DFT results

| Compound | Case | Functional | Remark | Atoms-in-molecules (AIM) charge of the reacting O atom at the transition state [e] | Atoms-in-molecules (AIM) charge of the reacting H atom at the transition state [e] | Atoms-in-molecules (AIM) charge of the reacting Ru atom at the transition state [e] | Atoms-in-molecules (AIM) charge of the reacting C atom at the transition state [e] |
|---|---|---|---|---|---|---|---|
| amorphous SiO₂ film surface with an areal OH density of 4.1/nm² | reaction O-H* + Ru(EtCp)2 → O-Ru(EtCp)* + EtCpH (Ru(EtCp)2 = bis(ethylcyclopentadienyl)ruthenium) at a full inhibitor layer of (tert-butyl)(dimethylamino)dimethylsilane (bound by SiMe2(tBu)(NMe2) + H* → SiC6H15* + C2H7N; 2.1 per nm²), less one molecule per cell,, 1.45 nm² cell | r²SCAN+rVV10 | an unconfirmed saddle; one patch of a glass that a learned potential made; the slab has a lower form | -1.57 | 0.10 | 0.78 | -0.05 |